Calculated properties

formula & space group & case & functional & remark & result \\
\hline
Ta$_2$Fe$_3$Mn & R$\bar{3}$m, No. 166 & - & r2SCAN+rVV10 & - & electronic DOS in a window of about ±0.2 eV centered on the Fermi energy 0.757 states/eV per atom; spin polarization near the Fermi level 12.03 %; maximum atom-resolved spin moment 2.241 μB \\
RhNiCuSi & F$\bar{4}$3m, No. 216 & - & r²SCAN & doubtful: a missing or small moment may come from starting with too little spin, or none & electronic DOS in a window of about ±0.2 eV centered on the Fermi energy 0.520 states/eV per atom; mean carrier speed at the Fermi energy 4.646 10⁵ m/s \\
Sn$_3$PbSi$_2$ & Imm2, No. 44 & +3.6% biaxial strain in the (100) plane & PBEsol & - & electronic DOS in a window of about ±0.2 eV centered on the Fermi energy 0.185 states/eV per atom; energy difference ΔE with respect to the unstrained lattice 19.00 meV atom⁻¹; average in-plane stress (tensile positive) 2.516 GPa \\
MgMoCl$_6$ & R$\bar{3}$, No. 148 & - & TM & - & electronic DOS in a window of about ±0.2 eV centered on the Fermi energy 0.386 states/eV per atom; spin polarization near the Fermi level 100 %; maximum atom-resolved spin moment 1.672 μB \\
Sc$_4$InN$_2$S & P$\bar{6}$m2, No. 187 & on the lattice of Sc4InC2S & HISS & - & electronic DOS in a window of about ±0.2 eV centered on the Fermi energy 0.388 states/eV per atom \\
Au & Fm-3m & - & GW (G0W0@PBE) & - & electronic DOS in a window of about ±0.2 eV centered on the Fermi energy 0.269 states/eV per atom; mean carrier speed at the Fermi energy 14.23 10⁵ m/s \\
Ta$_2$RhSi$_2$ & P4/mbm, No. 127 & - & r²SCAN & - & electronic DOS in a window of about ±0.2 eV centered on the Fermi energy 0.553 states/eV per atom \\
Hf$_2$TiN & Cmmm, No. 65 & - & r²SCAN & - & electronic DOS in a window of about ±0.2 eV centered on the Fermi energy 0.583 states/eV per atom; mean carrier speed at the Fermi energy 3.219 10⁵ m/s; isotropically averaged Drude plasma energy 3.561 eV; orientation-averaged ρλ product 15.13 10⁻¹⁶ Ω m² \\
Nb5Cu & P4/mmm & - & TM & - & electronic DOS in a window of about ±0.2 eV centered on the Fermi energy 1.040 states/eV per atom \\
PtPdIn & C2/m, No. 12 & - & PBEsol & - & electronic DOS in a window of about ±0.2 eV centered on the Fermi energy 0.329 states/eV per atom \\
InGa3Sb3As & P3m1 & - & HSE06 & - & electronic DOS in a window of about ±0.2 eV centered on the Fermi energy 0.025 states/eV per atom \\
Ru4RhAg & P-6m2 & - & LDA+SOC & - & electronic DOS in a window of about ±0.2 eV centered on the Fermi energy 0.979 states/eV per atom \\
TiMo & Fd$\bar{3}$m, No. 227 & - & HSE03 & - & electronic DOS in a window of about ±0.2 eV centered on the Fermi energy 1.293 states/eV per atom; mean carrier speed at the Fermi energy 4.561 10⁵ m/s \\
NbW$_5$ & P$\bar{3}$m1, No. 164 & - & SG4 & - & electronic DOS in a window of about ±0.2 eV centered on the Fermi energy 0.371 states/eV per atom \\
W$_5$Mo & P$\bar{3}$m1, No. 164 & - & r2SCAN+SOC & - & electronic DOS in a window of about ±0.2 eV centered on the Fermi energy 0.433 states/eV per atom \\
Ba$_2$AgCu & R3m, No. 160 & - & HISS & - & electronic DOS in a window of about ±0.2 eV centered on the Fermi energy 0.603 states/eV per atom; mean carrier speed at the Fermi energy 4.409 10⁵ m/s \\